GaScO₃ (C2/c) | DFT (r2SCAN) | average volume per atom: 11.8 Å³ per atom
CaPtGa2 (Cmcm) | r²SCAN+SOC | average volume per atom: 19.1 Å³ per atom
SnW₃ (Pm-3n) | DFT (r2SCAN) | average volume per atom: 16.8 Å³ per atom
Pb₃Co₁₁Si₂ (P4/mmm) | DFT (LDA) | average volume per atom: 12.1 Å³ per atom